DFT results

crystal  symmetry  system  theory  result
SnCu₃Pt₄  I4/mmm, No. 139  -  r²SCAN+D3(BJ)-ATM  N(E) within ~0.4 eV of EF 0.344 states/eV per atom
GeSi₁₃C₂  Cm, No. 8  Ga on the Si site (Ga_Si) (site 1 of 10), sublattice concentration 1/26  PBEsol  N(E) within ~0.4 eV of EF 0.162 states/eV per atom
Co3Ni2Cu2  R3m  Al substituting for Co (next to 9 Co and 3 Ni), 16.7% Al  r²SCAN+rVV10  N(E) within ~0.4 eV of EF 0.776 states/eV per atom; spin polarization near EF -60.71 %; total spin moment ms of the cell 11.34 μB; largest local spin magnetic moment μ_spin 1.982 μB
USbBi  P4/nmm, No. 129  As on the Bi site (As_Bi), sublattice concentration 1/8  PBEsol  N(E) within ~0.4 eV of EF 2.210 states/eV per atom; total spin moment ms of the cell 0.002 μB; largest local spin magnetic moment μ_spin 1.933 μB